| Crystal | Symmetry | Case | Theory | Remark | Result |
|---|---|---|---|---|---|
| a shorted capacitor of polar (Pca21) Hf0.5Zr0.5O2 (001) between RuAl(110) electrodes | - | 8 cation planes thick, ordered alloy, CsCl-type RuAl strained to fit the film, abrupt single-domain model, polarization counted from cubic fluorite, with 1/2 N added for each outermost cation at its top interface | PBEsol with a finer k-mesh on r2SCAN+rVV10 geometries | not checked against measurements | energy of the up-polarized state relative to the down-polarized state -0.32 J m⁻² |
| near-interface V_O–F defect in the Al<sub>2</sub>O<sub>3</sub>/GaN(0001) stack | - | amorphous Al<sub>2</sub>O<sub>3</sub> on GaN(0001) (Ga face), interface no. 1, 1.1 Å from the interface into the Al<sub>2</sub>O<sub>3</sub> | HISS | one site in one model; its depth differs with its charge; not checked against measurements | energy gain on capture of a neutral F atom from vacuum (Fermi level at the GaN conduction-band minimum, positive if exothermic) 5.85 eV |
| rhombohedral LaAlO3 | R-3c | Ni on Al's site, charge +1, atom: O with 1 Ni at 1.88 Å, 1 Al at 1.98 Å and 4 La at 2.50 to 2.90 Å, 1.9 Å from the defect | r2SCAN ΔSCF | such values missed their lab check; less sure, as charge may have moved towards the hole | O 1s core-level binding energy shift from the defect-free crystal 0.18 eV; core-hole screening component of the oxygen 1s XPS chemical shift vs. the defect-free crystal -0.70 eV |
| W atom inserted into amorphous GeS<sub>2</sub> | - | q = 0, mean over supercells | HSE06 on r2SCAN geometries | not checked against measurements; a learned potential made the glass; a saddle is unconfirmed; the guest binds to a flaw of the glass in some cells; a lower path may be missing | E<sub>m</sub> for migration 10 Å away from the lowest-energy site 4.93 eV |